Computed values

| Formula | System | Theory | Remark | Result |
|---|---|---|---|---|
| gaseous ReCl⁺ | sextet, cation of: rhenium monochloride | ωB97X-D3(BJ) | - | ZPE correction 0.029 eV; ω_e 465 cm^-1 |
| gaseous MoCpBr | name: bromo(cyclopentadienyl)molybdenum | ωB97X-D3(BJ) | - | ZPE correction 2.301 eV |
| gaseous Mo(C6H6)(CO)3⁻ | doublet, anion of: (benzene)tricarbonylmolybdenum | ωB97X-D3(BJ) | - | ZPE correction 3.379 eV |
| gaseous AlH2(vinyl) | name: dihydrido(vinyl)aluminium | ωB97X-D3(BJ) | - | ZPE correction 1.507 eV; lowest harmonic wavenumber ν̃_min 158 cm^-1; maximum harmonic vibrational wavenumber 3197 cm^-1 |
| gaseous TiCp(OH)2⁺ | singlet, cation of: (cyclopentadienyl)dihydroxotitanium | ωB97X-D3(BJ) | - | ZPE correction 3.045 eV |
| gaseous CH3CHFCH3⁺ | doublet, cation of: 2-fluoropropane | ωB97X-D3(BJ) | - | ZPE correction 2.502 eV |
| gaseous CuH2⁻ | singlet, anion of: copper dihydride | ωB97X-D3(BJ) | - | ZPE correction 0.268 eV |
| gaseous Si(OMe)2(OEt) | name: ethoxodimethoxosilicon | ωB97X-D3(BJ) | - | ZPE correction 4.278 eV |
| gaseous IrOBr4 | name: tetrabromooxoiridium | ωB97X-D3(BJ) | - | ZPE correction 0.188 eV; lowest harmonic wavenumber ν̃_min 52 cm^-1; maximum harmonic vibrational wavenumber 1024 cm^-1 |
| gaseous BF2(OH) | name: difluoro(hydroxy)borane | ωB97X-D3(BJ) | - | ZPE correction 0.673 eV; lowest harmonic wavenumber ν̃_min 443 cm^-1; maximum harmonic vibrational wavenumber 3899 cm^-1 |
| gaseous NiO2⁻ | quartet, anion of: nickel dioxide | ωB97X-D3(BJ) | a ground state's spin is unsure | ZPE correction 0.126 eV |
| gaseous GaMe2(CF3) | name: dimethyl(trifluoromethyl)gallium | ωB97X-D3(BJ) | - | ZPE correction 2.320 eV |
| gaseous SbCl3(OH2)⁺ | doublet, cation of: aquatrichloroantimony | ωB97X-D3(BJ) | - | ZPE correction 0.747 eV; lowest harmonic wavenumber ν̃_min 21 cm^-1; maximum harmonic vibrational wavenumber 3870 cm^-1 |
| gaseous WFCl5⁻ | doublet, anion of: pentachlorofluorotungsten | ωB97X-D3(BJ) | - | ZPE correction 0.232 eV; lowest harmonic wavenumber ν̃_min 84 cm^-1; maximum harmonic vibrational wavenumber 657 cm^-1 |
| gaseous c-C4H2F4⁻ | doublet, anion of: 3,3,4,4-tetrafluorocyclobutene | ωB97X-D3(BJ) | - | ZPE correction 1.391 eV |
| gaseous WOCl4(NCMe)⁺ | doublet, cation of: (acetonitrile)tetrachlorooxotungsten | ωB97X-D3(BJ) | - | ZPE correction 1.541 eV |
| gaseous SbOBr2⁺ | singlet, rearranged, cation of: dibromooxoantimony | ωB97X-D3(BJ) | - | ZPE correction 0.124 eV |
| gaseous Al(iBu)3⁻ | doublet, anion of: triisobutylaluminium (TIBA) | ωB97X-D3(BJ) | the ion is at best metastable | ZPE correction 9.897 eV |
| gaseous TaH2⁻ | triplet, anion of: tantalum dihydride | ωB97X-D3(BJ) | a ground state's spin is unsure | ZPE correction 0.220 eV |
| gaseous Co(allyl)(CO)3⁺ | doublet, cation of: (allyl)tricarbonylcobalt | ωB97X-D3(BJ) | - | ZPE correction 2.621 eV |
| gaseous SnHBr2⁺ | singlet, cation of: dibromohydridotin | ωB97X-D3(BJ) | - | ZPE correction 0.230 eV |
| gaseous Si(OMe)3(StBu)⁻ | doublet, in loosely held pieces, anion of: (tert-butanethiolato)trimethoxysilane | ωB97X-D3(BJ) | - | ZPE correction 6.767 eV |
| gaseous ZnCl(NMe2)⁻ | doublet, anion of: chloro(dimethylamido)zinc | ωB97X-D3(BJ) | - | ZPE correction 2.207 eV |
| gaseous RuOBr3⁻ | singlet, anion of: tribromooxoruthenium | ωB97X-D3(BJ) | - | ZPE correction 0.154 eV; lowest harmonic wavenumber ν̃_min 58 cm^-1; maximum harmonic vibrational wavenumber 1021 cm^-1 |